HSE06 run on MoMg3O6 (#146) finished: calculated band gap = 3.9 eV
r2SCAN run on Mo17CoN36 (#160) (remark: the magnetic order is undecided) finished: net magnetization = 0.0 μB per atom
r2SCAN run on Ir4Co (#166) finished: highest magnetic moment on any atom = 1.99 μB, saturation magnetic polarisation J_s = 0.37 T, absolute spin polarisation at the Fermi level = 18 %, energy of the lowest non-ferromagnetic order relative to the ferromagnetic state = 9 meV per magnetic atom
r²SCAN+U run on Mn3Cs2S4 (#72) finished: K_0 = 28 GPa
r2SCAN run on Al3V12C8 (#193), neutral Al vacancy, Al-rich finished: defect formation enthalpy ΔH_f = 2.9 eV
r2SCAN run on CrLi4O5 (#2) finished: K_0 = 74 GPa
r2SCAN run on Sc5HfN5 (Cm) finished: shear elastic modulus = 141 GPa, Young's modulus = 338 GPa
r2SCAN run on PdTa18Ge11 (#5) finished: shear elastic modulus = 98 GPa, Young's modulus = 255 GPa